Simulation summary

LuCoH3 (Cmcm), neutral Co vacancy, 30-atom cell, from the pure elements by HSE06 (remark: doubtful: it includes the strain energy of another functional's geometry) => formation energy -1.62 eV